Calculated properties

[r2SCAN+rVV10] orthorhombic LaAsS in Pnma, orthorhombic: volume = 23.7 Å³/atom